Calculated properties

Calculations on rhombohedral AlZn3 (space group #166) (under biaxial strain of +3% in the (0001) plane, other dimensions fixed) with HSE06 (remark: doubtful: it relaxed to a cell whose proportions differ from the given one's by over 8%) yield a lowest zone-centre optic mode frequency (negative when imaginary) of 60.23 cm^-1.
Calculations on K2NiF4-type Ca2SiO4 with HSE06 yield a theoretical Eg of 6.1 eV.